Calculated properties

Within r2SCAN+SOC, holes in orthorhombic O5V2 (space group Pnma) is found to have a highest power factor over relaxation time (300 K) of 15 ×10¹⁰ W/(m K² s), a highest power factor over relaxation time (600 K) of 20 ×10¹⁰ W/(m K² s) and a highest power factor over relaxation time (900 K) of 22 ×10¹⁰ W/(m K² s).
Holes in monoclinic CaCuScTe3 (space group P2_1/m) was studied in HSE06+SOC, where its Seebeck coefficient at 300 K (doping 1e+21 per cm³) equals 19 μV/K.
orthorhombic HfRb5S4 (space group Pmmn) was studied in r2SCAN+rVV10, where its calculated band gap equals 0.41 eV.
Within DFT (r2SCAN), Y5Pd4Pt (space group P4/mmm) is found to have a field gradient Vzz (Pt) of -1.63 ×10²¹ V/m² and a field gradient's asymmetry (Pt) of 0.00.
monoclinic CCa2Ge2Os2 (space group C2/m) was studied in DFT (r2SCAN), where its quadrupole coupling size (Os) equals 118 MHz and its highest NQR line (Os) equals 59.4 MHz.
Within r2SCAN+rVV10 shifted to the HSE06 gap, triclinic C12H11Br2NO2 (space group P-1) is found to have a Abbe number of 7.4.
Within r2SCAN+rVV10, tetragonal Ga2AsP(112) [zincblende (110)] with a cubic Ge(110) overlayer, fit 2 (remark: not checked against measurements) is found to have a conduction offset (film less substrate) of -0.33 eV.
Within r2SCAN+rVV10 and r2SCAN, triclinic PS2ScSe2 (space group P-1) is found to have a hole polaron mass of 1.6 m_e.
Within DFT (r2SCAN), rhombohedral O12Y6Zr (space group R-3) is found to have an other spins edge below the valence band top of 0.05 eV and an other spins edge above the conduction band bottom of 4.74 eV.
Within r2SCAN+rVV10, monoclinic Cd3SeTe2 (space group Cc) is found to have a rms displacement at 298 K (Se, a) of 0.131 Å, a rms displacement at 298 K (Se, b) of 0.130 Å and a rms displacement at 298 K (Se, c) of 0.130 Å.
orthorhombic AuPd2Zr2 (space group Cmcm) was studied in DFT (r2SCAN), where its field gradient Vzz (Au) equals -10.7 ×10²¹ V/m², its field gradient's asymmetry (Au) equals 0.06, its quadrupole coupling size (Au) equals 142 MHz and its highest NQR line (Au) equals 70.9 MHz.
chalcostibite-type CuSbSe2 was studied in r2SCAN+SOC (remark: The undoped crystal's own electrons and holes change the coefficient by 10 μV/K or more up to 10¹⁸ per cm³ at 600 K and up to 10²⁰ at 900 K, and the second set's often at heavier doping and lower temperature too. Those values, of which some even have their sign reversed, hang on the gap, and on giving electrons and holes the same relaxation time. r2SCAN usually makes a gap too narrow), where its undoped Seebeck coefficient with scattering by density of states (300 K) equals -918 μV/K.